DFT results

Q: What does DFT-r2SCAN give for HfNb₂Ir (space group F4̄3m)?
A: The average volume of hafnium atoms by Bader partitioning is 13.4 Å3, the average volume of niobium atoms by Bader partitioning is 15.9 Å3 and the average volume of iridium atoms by Bader partitioning is 23.9 Å3.

Q: What does DFT-r2SCAN give for MgV₄Ir₅ (space group P4/mmm)?
A: The average volume of magnesium atoms by Bader partitioning is 5.1 Å3, the average volume of vanadium atoms by Bader partitioning is 8.9 Å3 and the average volume of iridium atoms by Bader partitioning is 19.9 Å3.

Q: What does DFT-r2SCAN give for RbCdInF₆ (space group Imma)?
A: The average volume of rubidium atoms by Bader partitioning is 31.4 Å3, the average volume of cadmium atoms by Bader partitioning is 14.5 Å3, the average volume of indium atoms by Bader partitioning is 11.1 Å3 and the average volume of fluorine atoms by Bader partitioning is 17.2 Å3.

Q: What does DFT-r2SCAN give for RbNaMgP₂O₇ (space group Cmc2₁)?
A: The average volume of rubidium atoms by Bader partitioning is 27.9 Å3, the average volume of sodium atoms by Bader partitioning is 9.4 Å3, the average volume of magnesium atoms by Bader partitioning is 5.0 Å3, the average volume of phosphorus atoms by Bader partitioning is 2.9 Å3 and the average volume of oxygen atoms by Bader partitioning is 18.2 Å3.

Q: What does r2SCAN+U give for Mn₂HfTiO₆ (space group R3)?
A: The average volume of manganese atoms by Bader partitioning is 10.2 Å3, the average volume of hafnium atoms by Bader partitioning is 9.9 Å3, the average volume of titanium atoms by Bader partitioning is 6.9 Å3 and the average volume of oxygen atoms by Bader partitioning is 12.7 Å3.

Q: What does DFT-r2SCAN give for Ca₂RhSnGe (space group C2/m)?
A: The average volume of calcium atoms by Bader partitioning is 14.8 Å3, the average volume of rhodium atoms by Bader partitioning is 24.6 Å3, the average volume of tin atoms by Bader partitioning is 40.5 Å3 and the average volume of germanium atoms by Bader partitioning is 22.8 Å3.

Q: What does DFT-r2SCAN give for LaFe₃Ga₂ (space group P6/mmm)?
A: The average volume of lanthanum atoms by Bader partitioning is 21.3 Å3, the average volume of iron atoms by Bader partitioning is 14.7 Å3 and the average volume of gallium atoms by Bader partitioning is 16.9 Å3.

Task: estimate the DFT-r2SCAN result for YSc₄Al₅ (space group P4/mmm).
Answer: average volume of yttrium atoms by Bader partitioning 17.4 Å3, average volume of scandium atoms by Bader partitioning 12.7 Å3 and average volume of aluminum atoms by Bader partitioning 26.3 Å3

Q: What does r2SCAN+U+rVV10 give for RbCoRhCl₆ (space group C2)?
A: The average volume of rubidium atoms by Bader partitioning is 28.3 Å3, the average volume of cobalt atoms by Bader partitioning is 10.5 Å3, the average volume of rhodium atoms by Bader partitioning is 13.2 Å3 and the average volume of chlorine atoms by Bader partitioning is 28.4 Å3.

Task: estimate the DFT-r2SCAN result for GdIn₃S₆ (space group P2₁/m).
Answer: average volume of gadolinium atoms by Bader partitioning 16.3 Å3, average volume of indium atoms by Bader partitioning 15.5 Å3 and average volume of sulfur atoms by Bader partitioning 26.0 Å3

Task: estimate the DFT-r2SCAN result for Sc₅Zr₂ (space group C2/c).
Answer: average volume of scandium atoms by Bader partitioning 17.2 Å3 and average volume of zirconium atoms by Bader partitioning 42.2 Å3

Task: estimate the DFT-r2SCAN result for Nb₂Mn₃Ni (space group R3̄m).
Answer: average volume of niobium atoms by Bader partitioning 15.9 Å3, average volume of manganese atoms by Bader partitioning 13.1 Å3 and average volume of nickel atoms by Bader partitioning 14.3 Å3

Task: estimate the r2SCAN+rVV10 result for KHI (space group R3m).
Answer: average volume of potassium atoms by Bader partitioning 22.1 Å3, average volume of hydrogen atoms by Bader partitioning 7.8 Å3 and average volume of iodine atoms by Bader partitioning 58.9 Å3

Task: estimate the DFT-r2SCAN result for Ca₈Mg₂Al (space group Imm2).
Answer: average volume of calcium atoms by Bader partitioning 21.1 Å3, average volume of magnesium atoms by Bader partitioning 77.1 Å3 and average volume of aluminum atoms by Bader partitioning 69.0 Å3

Q: What does r2SCAN+rVV10 give for C₁₆H₁₂BrN₃S (space group P1̄)?
A: The average volume of carbon atoms by Bader partitioning is 10.3 Å3, the average volume of hydrogen atoms by Bader partitioning is 6.7 Å3, the average volume of nitrogen atoms by Bader partitioning is 14.7 Å3, the average volume of sulfur atoms by Bader partitioning is 20.9 Å3 and the average volume of bromine atoms by Bader partitioning is 33.3 Å3.

Task: estimate the DFT-r2SCAN result for Zr₄GaC₂Sb (space group P6̄m2).
Answer: average volume of zirconium atoms by Bader partitioning 14.0 Å3, average volume of gallium atoms by Bader partitioning 25.7 Å3, average volume of carbon atoms by Bader partitioning 15.0 Å3 and average volume of antimony atoms by Bader partitioning 28.2 Å3

Q: What does DFT-r2SCAN give for Sc₃O₂F₅ (space group Pnma)?
A: The average volume of scandium atoms by Bader partitioning is 8.2 Å3, the average volume of oxygen atoms by Bader partitioning is 12.0 Å3 and the average volume of fluorine atoms by Bader partitioning is 11.7 Å3.

Q: What does DFT-r2SCAN give for Sr₂Ta₂O₅N (space group P4/mmm)?
A: The average volume of strontium atoms by Bader partitioning is 16.3 Å3, the average volume of tantalum atoms by Bader partitioning is 9.5 Å3, the average volume of oxygen atoms by Bader partitioning is 12.9 Å3 and the average volume of nitrogen atoms by Bader partitioning is 14.7 Å3.

Q: What does DFT-r2SCAN give for UIr3B2 (space group P6/mmm)?
A: The average volume of uranium atoms by Bader partitioning is 18.1 Å3, the average volume of iridium atoms by Bader partitioning is 16.4 Å3 and the average volume of boron atoms by Bader partitioning is 7.0 Å3.

Q: What does DFT-r2SCAN give for BaPdAg (space group P6̄m2)?
A: The average volume of barium atoms by Bader partitioning is 27.6 Å3, the average volume of palladium atoms by Bader partitioning is 28.7 Å3 and the average volume of silver atoms by Bader partitioning is 27.0 Å3.

Task: estimate the r2SCAN+U result for Ca₂CrTaO₆ (space group I4/m).
Answer: average volume of calcium atoms by Bader partitioning 11.8 Å3, average volume of chromium atoms by Bader partitioning 7.4 Å3, average volume of tantalum atoms by Bader partitioning 8.7 Å3 and average volume of oxygen atoms by Bader partitioning 12.6 Å3

Q: What does r2SCAN+U give for FePdPt₂O₆ (space group Cmmm)?
A: The average volume of iron atoms by Bader partitioning is 10.0 Å3, the average volume of palladium atoms by Bader partitioning is 15.4 Å3, the average volume of platinum atoms by Bader partitioning is 13.0 Å3 and the average volume of oxygen atoms by Bader partitioning is 10.1 Å3.

Task: estimate the DFT-r2SCAN result for SrPtSn₂Si (space group I4mm).
Answer: average volume of strontium atoms by Bader partitioning 19.3 Å3, average volume of platinum atoms by Bader partitioning 28.6 Å3, average volume of tin atoms by Bader partitioning 24.0 Å3 and average volume of silicon atoms by Bader partitioning 21.1 Å3

Q: What does DFT-r2SCAN give for BaIr₂Zn (space group R3̄m)?
A: The average volume of barium atoms by Bader partitioning is 29.7 Å3, the average volume of iridium atoms by Bader partitioning is 25.2 Å3 and the average volume of zinc atoms by Bader partitioning is 16.3 Å3.